Computed values

rev-vdW-DF2 run on Bi2SbTeI in R3m finished: volume = 37 Å³/atom